When tetrakis(ethylmethylamido)hafnium adsorbed on W(110)-(2×1)-O (0.5 ML, threefold hollow sites) (supercell area of 1.13 nm²) is calculated with RPBE//r2SCAN+rVV10 (remark: not checked against measurements; crowded by its periodic images), the adsorption energy for molecular (undissociated) adsorption, negative if favourable is 1.52 eV.

We ran one-shot HSE06 on r2SCAN+rVV10 orbitals and geometries on a free-standing (100) slab of monoclinic (P21/c) ZrO₂ with 12 cation layers (clean surface) (remark: not checked against measurements) and found that its surface energy γ (mean of both faces) is 1.63 J m⁻² and its energy with respect to the bulk monoclinic (P21/c) phase is 234.1 meV per cation.

We ran transition-state theory on rev-vdW-DF2//r2SCAN+rVV10 on (cyclopentadienyl)trimethoxohafnium adsorbed on a full inhibitor layer of bis(dimethylamino)dimethylsilane (bound by SiMe2(NMe2)2 + H* → SiC4H12N* + C2H7N; 1.7 per nm²), less one molecule per cell, on amorphous HfO₂ with 6.7×10¹⁴ OH/cm² (supercell area of 1.19 nm²) (remark: not checked against measurements; one patch of a glass that a learned potential made; with estimated vibrations) and found that its molecular desorption activation energy from the local Arrhenius slope at 250 °C is 1.49 eV, its log10[k_des,mol (s⁻¹)] at 150 °C is 6.3, its log10[k_des,mol (s⁻¹)] at 250 °C is 9.7 and its log10[k_des,mol (s⁻¹)] at 350 °C is 12.0.

When a pair made of an Al-on-In substitution and the In vacancy (Al_In–V_In) in indium monophosphide (lowest-energy structure on the migration pathway) is calculated with DFT (PBEsol) (remark: the same calculation in r2SCAN missed its lab check), the lowest diagonal component of the elastic dipole tensor in its principal axes, for charge state -3 and a Fermi level at the valence band edge (positive if it swells the crystal) is -16.1 eV, the elastic dipole tensor, middle principal component, q = -3, EF at VBM, positive if the defect expands the lattice is -15.7 eV and the largest principal value of the elastic dipole tensor in charge state -3 with the Fermi level at the VBM (positive for lattice expansion) is -14.6 eV.

We ran transition-state theory on r2SCAN+rVV10 on the etch step (*O)3Si(OH) + HCl(g) → (*O)2SiCl(OH) + *OH (HCl breaking the Si-O back bond) on OH-terminated α-cristobalite SiO₂(101) (4.9 single silanols/nm²) (cell area 1.63 nm²) (remark: this method missed its lab check on barriers) and found that its log10(rate/s⁻¹) per free site, from the gas at 1 Torr and 25 °C is -15.7, its log10(rate/s⁻¹) per free site, from the gas at 1 Torr and 250 °C is -8.2, its log10(rate/s⁻¹) per free site, from the gas at 1 Torr and 600 °C is -4.1, its log10 of the rate constant (s⁻¹) from the adsorbed state at 25 °C is -12.2, its log10 of the rate constant (s⁻¹) from the adsorbed state at 250 °C is -1.8 and its log10 of the rate constant (s⁻¹) from the adsorbed state at 600 °C is 3.7.

We ran transition-state theory on r2SCAN-D4//PBE0-D3(BJ) on the gas-phase reaction GaMe2(OiPr) + H2O → GaMe(OH)(OiPr) + CH4 (remark: not checked against measurements; the barrier from the reactants' complex may be much higher) and found that its log10 of the pseudo-first-order rate coefficient (s⁻¹) at 200 °C under 100 Pa of the co-reactant is -3.0, its log10 of the pseudo-first-order rate coefficient (s⁻¹) at 300 °C under 100 Pa of the co-reactant is -2.1 and its log10 of the pseudo-first-order rate coefficient (s⁻¹) at 400 °C under 100 Pa of the co-reactant is -1.5.

We ran harmonic transition-state theory on rev-vdW-DF2 on the reaction NH3* + Br* → NH2* + HBr* on Al-terminated γ-TiAl(110) (remark: this method missed its lab check on barriers) and found that its log₁₀(k_−1/s⁻¹), reverse step, per site with θ = 1 for each reacting adsorbate, T = 300 °C is 8.4.

When D023 Al3Zr (I4/mmm) ((001) top surface, current in that plane and perpendicular to [100], single crystal with fully diffuse surfaces, D023 structure) is calculated with r2SCAN + a Boltzmann size-effect model (remark: not checked against measurements; its bulk resistivity comes from a calculation that missed its lab check), the 295 K resistivity of a square nanowire, 5 nm × 5 nm cross-section is 40.0 μΩ-cm, the 295 K resistivity of a square nanowire, 10 nm × 10 nm cross-section is 24.1 μΩ-cm and the 295 K resistivity of a square nanowire, 20 nm × 20 nm cross-section is 16.0 μΩ-cm.

We ran r2SCAN+rVV10 on the reaction P=O + H2O → P(OH)-OH of one molecule with one P=O bond in PSG with a 1:8 P:Si atomic ratio (modeled as Si₃₂P₄O₇₄) (at one 1.45 Å bond picked for a low transition state and for a low product, with the attacked P bonded to 4 O, and the double bond's O to 1 P, with the molecule beside it, before it reacts) (remark: the glass is a bond-switching model) and found that its Bader effective charge of the P being attacked is 3.76 e, its Bader charge on the O atom of the double bond is -1.45 e, its Bader charge on the O atom of the molecule is -1.30 e and its QTAIM charge of the transferred H atom is 0.62 e.

When an O atom (bonded to 1 In and 3 Zn at 1.90 to 2.15 Å) in InGaZnO₄ (amorphous, low density, 4.75 g/cm³) (quenched structure 2, no defects) is calculated with HSE06 on r2SCAN geometries (remark: such values missed their lab check; a learned potential made the glass), the ¹⁷O QCC (C_Q) is 1.49 MHz.

When the reaction [C2H3O2]* + MoO2Cl2 → Cl* + [C2H3O2]MoO2Cl* at a full inhibitor layer of acetic acid (bound by AcOH + OH* → C2H3O2* + H2O; 5.7 per nm²) on native oxide of Co metal (wurtzite CoO(0001) model, 5.7 bridging OH groups per nm²) (supercell area of 1.40 nm²) is calculated with rev-vdW-DF2//r2SCAN+rVV10 (remark: not checked against measurements; from a constrained structure, not a true saddle; this method nearly closes the oxide's gap), the apparent activation energy relative to the separated reactants is -0.30 eV.

We ran LAK on r2SCAN geometries on an O atom (bonded to 3 In and 1 Ga; 3.99 Å from the defect) at interstitial H (charge +1; as a hydroxyl; nearest metals In at 2.4 Å, In at 2.6 Å, In at 2.7 Å, In at 2.7 Å and Ga at 2.9 Å) in a-InGaO (In:Ga = 2:1) (remark: such values missed their lab check; a learned potential made the glass) and found that its ¹⁷O QCC (C_Q) is -1.55 MHz.

When CH₂CHC/Co(0001) is calculated with r2SCAN+rVV10//rev-vdW-DF2 (remark: the same calculation in rev-vdW-DF2 missed its lab check), the formation energy (reference species: CH₄(g), H₂(g)) is 3.49 eV.

We ran ωB97X-D3(BJ) on gaseous NHBr2⁻ (doublet, in loosely held pieces, anion of: dibromoamine) and found that its ZPE is 0.358 eV.

We ran scalar-relativistic r2SCAN on an isolated system of one neutral potassium atom and one neutral platinum atom (lowest-energy state found, μ > 0 for Pt(δ+) polarity) and found that its electric dipole moment at an internuclear distance of 0.3 Å is 3.78 D, its electric dipole moment at an internuclear distance of 0.35 Å is 3.45 D, its electric dipole moment at an internuclear distance of 0.4 Å is 3.04 D, its electric dipole moment at an internuclear distance of 0.45 Å is 1.56 D, its electric dipole moment at an internuclear distance of 0.5 Å is -0.39 D and its electric dipole moment at an internuclear distance of 0.6 Å is -1.19 D.

When PH₃ adsorbed at the bare (0001) face of α-Al₂O₃ (molecularly adsorbed at 0.73 per nm²) is calculated with HSE06-D3//r2SCAN+rVV10 (remark: not checked against measurements), the energy of adsorption, negative when adsorption is favorable is -1.07 eV.

When SiGe (F-43m) with P on 1.56% of the Ge sites (3.7×10²⁰ cm⁻³) (ordered alloy, periodic array of neutral dopants, at the undoped r2SCAN lattice, no spin-orbit coupling) is calculated with LAK on r2SCAN geometries (remark: not checked against measurements), the calculated undoped band-gap energy Eg0 is 1.111 eV.

When the gas-phase ion-pair formation e⁻ + n-C4F9 → CF3CF2CF2CF⁺ (rearranged) + F⁻ + e⁻ (parent molecule: nonafluorobutyl radical) is calculated with B2GP-PLYP-D3(BJ)//ωB97X-D3(BJ) (remark: not checked against measurements), the thermochemical threshold at 0 K is 10.81 eV.

When the band of the antisymmetric C-H stretch of CH3 bonded to N (the higher in wavenumber of 2 such; one mode per cell) at the reacting site after the step N-H* + Hf(NEtMe)4 → N-Hf(NEtMe)3* + HNEtMe on β-Si3N4(0001) with 6.0 NH2 and 6.0 NH per nm² (1.5 nm² cell) is calculated with r2SCAN+rVV10 (remark: such values missed their lab check in r2SCAN+rVV10; the product may have lower forms), the harmonic normal-mode frequency is 3052 cm^-1, the ν_anh (Morse estimate) is 2914 cm^-1 and the harmonic wavenumber ν̃ of the deuterated analogue (D instead of H) is 2257 cm^-1.

When gaseous HfClBr⁻ (doublet, anion of: bromochlorohafnium) is calculated with ωB97X-D3(BJ), the distance between Hf and Cl is 2.404 Å, the distance between Hf and Br is 2.560 Å and the ∠Br–Hf–Cl is 180 degrees.

We ran LAK ΔSCF on r2SCAN geometries on the O atom (of those within 4 Å) whose 1s level changes most at an O vacancy holding one H (charge -1; with two electrons trapped on metals) in amorphous InGaZnO_x (In/Ga/Zn molar ratio 4/2/3) (remark: not checked against measurements; a learned potential made the glass; without the cell's charged background, about 0.2 eV higher per unit of positive charge; most sites may ionize in a larger cell; some sites include a lasting rearrangement of the glass; most sites are probably less stable than at charge +1) and found that its O 1s ⟨ΔEb⟩ over 15 sites (zero at the mean O binding energy of the film without defects) is -0.59 eV, its O 1s core-level shift (CLS) from the mean O 1s BE of the defect-free film, minimum across 15 sites is -1.75 eV and its O 1s core-level binding energy shift relative to the O average in the defect-free film (maximum over 15 sites) is 0.60 eV.

When an O atom (neighbours Ga at 1.81 Å (which has 5 O), Zn at 2.01 Å (4 O), In at 2.09 Å (6 O), In at 2.48 Å (6 O)) in amorphous InGaZnO_x (In/Ga/Zn molar ratio 3/1/2) (no defects, quench #2, broadening = 1 eV, energy calibrated to expt. ZnO peak) is calculated with r2SCAN with half a core hole (remark: not checked against measurements; a learned potential made the glass), the O K-edge absorption cross section at the 1st of 4 peaks is 0.98 Mb, the O K-edge XAS peak cross-section (peak 2 of 4) is 1.05 Mb, the O K-edge XANES peak cross-section (peak 3 of 4) is 0.74 Mb and the O K-edge NEXAFS peak height (absolute cross section, 4th of 4 peaks) is 0.56 Mb.

When the reaction Al(CH3CH(CH2)CH3)2(iPr-amd)* → Al(CH3CH(CH2)CH3)2* + iPr-amd* on Al-terminated θ-CuAl2(001) (iPr-amd: N,N'-diisopropylacetamidinate) is calculated with harmonic transition-state theory on optB88-vdW//rev-vdW-DF2 (remark: the same calculation in rev-vdW-DF2 missed its lab check on barriers), the log10(kf/s⁻¹) at 200 °C is 6.9, the log10(kf/s⁻¹) at 300 °C is 7.6, the log10(kf/s⁻¹) at 400 °C is 8.1, the log₁₀(k_−1/s⁻¹), reverse step, per site with θ = 1 for each reacting adsorbate, T = 300 °C is 5.0 and the log10 of the reaction probability per incident gas molecule at 300 °C is -0.3.

We ran DFT (r2SCAN) on an Y-on-Si substitution (Y_Si) in nickel monosilicide (#62) and found that its q_Bader(Y) is 1.58 e, its Y magnetic moment is 0.0 μB, its trace of the relaxation volume tensor is 14.3 Å³, its nearest Y–Ni separation is 2.50 Å and its nearest Y–Si separation is 2.84 Å.